{"formula": "β-mercury(II) sulfide", "case": "(001) biaxial strain, ε = +1%", "xc": "r2SCAN meta-GGA", "density [g/cm³]": 7.388, "mean distance to the nearest neighbour [Å]": 2.571, "shortest distance from Hg to its first shell of neighbours [Å]": 2.571, "longest distance from Hg to its first shell of neighbours [Å]": 2.571, "strain normal to the (001) plane [%]": -1.596, "measured": "unstrained HgS (zincblende, F-43m): density = 7.7 g/cm³ (300 K)"}
{"formula": "cubic perovskite strontium metasilicate", "case": "-2.4% [110] uniaxial strain", "xc": "r2SCAN meta-GGA", "density [g/cm³]": 5.612, "mean distance to the nearest neighbour [Å]": 1.961, "shortest distance from Sr to its first shell of neighbours [Å]": 2.528, "longest distance from Sr to its first shell of neighbours [Å]": 2.590, "mean transverse strain [%]": 0.514, "measured": "unstrained SrSiO3 (monoclinic, C2/c): density = 3.65 g/cm³"}
{"formula": "trigonal Ir₂Ga₃", "sg": "No. 164", "xc": "r2SCAN meta-GGA", "density [g/cm³]": 12.53, "mean distance to the nearest neighbour [Å]": 2.505, "lattice constant a [Å]": 4.192, "lattice constant c [Å]": 5.170, "mean distance from the Ga site to its first shell of neighbours [Å]": 2.740}
{"formula": "orthorhombic Ta₃MoC₄", "sg": "No. 47", "xc": "r2SCAN meta-GGA", "density [g/cm³]": 13.03, "mean distance to the nearest neighbour [Å]": 2.206, "lattice constant a [Å]": 3.136, "lattice constant b [Å]": 4.450, "lattice constant c [Å]": 6.270, "mean distance from the Mo site to its 6 nearest neighbours [Å]": 2.227}
{"formula": "tetragonal Mg₂Zr₂Ga", "sg": "No. 139", "xc": "r2SCAN meta-GGA", "density [g/cm³]": 4.762, "mean distance to the nearest neighbour [Å]": 2.961, "lattice constant a [Å]": 3.048, "lattice constant c [Å]": 22.58, "mean distance from the Ga site to its 12 nearest neighbours [Å]": 2.951}
{"formula": "tetragonal PtAg₂", "sg": "No. 139", "xc": "r2SCAN meta-GGA", "density [g/cm³]": 13.84, "mean distance to the nearest neighbour [Å]": 2.814, "lattice constant a [Å]": 2.814, "lattice constant c [Å]": 12.45, "mean distance from the Ag site to its 12 nearest neighbours [Å]": 2.861}
{"formula": "tetragonal indium orthovanadate (InVO₄)", "sg": "No. 88", "xc": "r2SCAN meta-GGA", "density [g/cm³]": 5.810, "mean distance to the nearest neighbour [Å]": 1.811, "lattice constant a [Å]": 4.898, "lattice constant c [Å]": 10.95, "mean distance from In to its 8 nearest neighbours [Å]": 2.283, "measured": "InVO4 (phase not stated): density = 4.61 g/cm³ (crystalline phase)"}
{"formula": "monoclinic strontium metatantalate (SrTa₂O₆)", "sg": "No. 12", "xc": "r2SCAN meta-GGA", "density [g/cm³]": 6.849, "mean distance to the nearest neighbour [Å]": 1.946, "lattice constant a [Å]": 9.982, "lattice constant b [Å]": 3.864, "lattice constant c [Å]": 7.558, "β of the conventional cell [°]": 114.9}
{"formula": "rhombohedral Ta₃Mo₂", "sg": "No. 166", "xc": "r2SCAN meta-GGA", "density [g/cm³]": 14.41, "mean distance to the nearest neighbour [Å]": 2.751, "lattice constant a [Å]": 4.530, "lattice constant c [Å]": 14.29, "mean distance from the Ta site to its 14 nearest neighbours [Å]": 2.990}
{"formula": "cubic YNi₃Al₄", "sg": "No. 229", "xc": "r2SCAN meta-GGA", "density [g/cm³]": 5.203, "mean distance to the nearest neighbour [Å]": 2.684, "lattice constant a [Å]": 6.197, "mean distance from Y to its 8 nearest neighbours [Å]": 2.684, "mean distance from Ni to its 8 nearest neighbours [Å]": 2.684}
{"formula": "rhombohedral SrBi₂ZrO₆", "sg": "No. 148", "xc": "r2SCAN meta-GGA", "density [g/cm³]": 7.028, "mean distance to the nearest neighbour [Å]": 2.190, "lattice constant a [Å]": 6.239, "lattice constant c [Å]": 14.57, "mean distance from the Sr site to its 6 nearest neighbours [Å]": 2.501}
{"formula": "rhombohedral PbGe₂Si₇", "sg": "No. 160", "xc": "r2SCAN meta-GGA", "density [g/cm³]": 4.091, "mean distance to the nearest neighbour [Å]": 2.389, "lattice constant a [Å]": 3.972, "lattice constant c [Å]": 48.94, "mean distance from the Pb site to its 4 nearest neighbours [Å]": 2.593}
{"formula": "tetragonal Ca₂EuZn₂Ga", "sg": "No. 139", "xc": "DFT (PBEsol)", "density [g/cm³]": 5.034, "mean distance to the nearest neighbour [Å]": 3.122, "lattice constant a [Å]": 5.146, "lattice constant c [Å]": 21.55, "mean distance from Ca to its 8 nearest neighbours [Å]": 3.141, "mean distance from Eu to its 8 nearest neighbours [Å]": 3.133}
{"formula": "tetragonal BaGeN₂", "sg": "No. 129", "xc": "r2SCAN meta-GGA", "density [g/cm³]": 6.388, "mean distance to the nearest neighbour [Å]": 2.125, "lattice constant a [Å]": 3.927, "lattice constant c [Å]": 8.024, "mean distance from the Ge site to its first shell of neighbours [Å]": 1.809}
{"formula": "LiAgGa2S4", "sg": "I-4", "xc": "r2SCAN meta-GGA", "density [g/cm³]": 3.822, "mean distance to the nearest neighbour [Å]": 2.337, "lattice constant a [Å]": 5.672, "lattice constant c [Å]": 10.33, "mean distance from the S site to its 4 nearest neighbours [Å]": 2.390}
{"formula": "monoclinic In₃Bi₃S₂Se₂Te₅", "sg": "No. 8", "xc": "r2SCAN+D3(BJ)", "density [g/cm³]": 6.622, "mean distance to the nearest neighbour [Å]": 2.789, "lattice constant a [Å]": 21.79, "lattice constant b [Å]": 4.176, "lattice constant c [Å]": 10.45, "β of the conventional cell [°]": 105.0}
{"formula": "tetragonal ZrNb₂CN₂", "sg": "No. 139", "xc": "r2SCAN meta-GGA", "density [g/cm³]": 7.673, "mean distance to the nearest neighbour [Å]": 2.202, "lattice constant a [Å]": 3.194, "lattice constant c [Å]": 13.45, "mean distance from the Zr site to its 6 nearest neighbours [Å]": 2.272}
{"formula": "rock-salt ZrN", "sg": "Fm-3m", "case": "-1.2% uniaxial strain along [001]", "xc": "r2SCAN meta-GGA", "density [g/cm³]": 7.304, "mean distance to the nearest neighbour [Å]": 2.265, "shortest distance from Zr to its first shell of neighbours [Å]": 2.265, "longest distance from Zr to its first shell of neighbours [Å]": 2.298, "mean transverse strain [%]": 0.211, "measured": "unstrained ZrN (NaCl type, Fm-3m): density = 7.349 g/cm³ (X-ray density)"}
{"formula": "monoclinic ordered Mg₂PbSe₂.₅S₀.₅", "sg": "No. 12", "xc": "HSE06 hybrid DFT", "density [g/cm³]": 5.691, "mean distance to the nearest neighbour [Å]": 2.772, "lattice constant a [Å]": 21.11, "lattice constant b [Å]": 3.980, "lattice constant c [Å]": 6.895, "β of the conventional cell [°]": 109.0}
{"formula": "monoclinic Na₄Ni₃Pd₃", "sg": "No. 8", "xc": "DFT (PBEsol)", "density [g/cm³]": 5.268, "mean distance to the nearest neighbour [Å]": 2.594, "lattice constant a [Å]": 6.458, "lattice constant b [Å]": 9.083, "lattice constant c [Å]": 6.458, "β of the conventional cell [°]": 102.2}
{"formula": "orthorhombic Zr₂TiNb₆", "sg": "No. 69", "xc": "r2SCAN meta-GGA", "density [g/cm³]": 7.632, "mean distance to the nearest neighbour [Å]": 2.816, "lattice constant a [Å]": 4.739, "lattice constant b [Å]": 10.13, "lattice constant c [Å]": 14.28, "mean distance from Ti to its 14 nearest neighbours [Å]": 3.112}
{"formula": "tetragonal dipotassium telluride (K₂Te)", "sg": "No. 129", "xc": "HSE06 hybrid DFT", "density [g/cm³]": 2.690, "mean distance to the nearest neighbour [Å]": 3.464, "lattice constant a [Å]": 5.302, "lattice constant c [Å]": 9.037, "mean distance from the K site to its first shell of neighbours [Å]": 3.909, "measured": "K2Te (fluorite, Fm-3m): density = 2.52 g/cm³ (pycnometric)"}
{"formula": "In4S3SeTe2", "sg": "R3m", "xc": "r2SCAN+D3(BJ)", "density [g/cm³]": 5.762, "mean distance to the nearest neighbour [Å]": 2.707, "lattice constant a [Å]": 3.952, "lattice constant c [Å]": 56.86, "mean distance from the In site to its first shell of neighbours [Å]": 2.765}
{"formula": "tetragonal Ca₂ScTaO₆", "sg": "No. 123", "xc": "HSE06 hybrid DFT", "density [g/cm³]": 5.178, "mean distance to the nearest neighbour [Å]": 2.137, "lattice constant a [Å]": 5.674, "lattice constant c [Å]": 4.005, "mean distance from the Ca site to its 12 nearest neighbours [Å]": 2.836}